Crystal	Space group	Case	Functional	Remark	Result
Hf4RhCu	P4/mmm, No. 123	-	HSEsol	-	DOS within ~0.4 eV of E_F 0.494 states/eV per atom
MgZnO2	Cmmm, No. 65	v(Zn)^0 (site 2 of 2), 24-atom cell, from the pure elements	MACE-MPA-0 (machine-learned potential)	-	energy of formation 3.6 eV
Ti2VPd8	C2/m, No. 12	-	SevenNet-0 (machine-learned potential)	doubtful: it relaxed to a cell whose proportions differ from the given one's by over 8%	atomic volume 15 A^3/atom
SrPt3Si2	P63/mmc	(10-10) surface, 7.2 Å film	HSE06 hybrid DFT	doubtful: it includes the strain energy of another functional's geometry	surface energy σ 1.5 J m⁻²